Computed values

compound & space group & theory & result \\
\hline
Ba(BrO3)2 & Fdd2 & HSE06 & magnetic moment 0.00 μB per atom \\
tetragonal Mo$_2$SrO$_4$ & I4$_1$/amd & r2SCAN+U & shear modulus 18 GPa; Young's modulus 51 GPa \\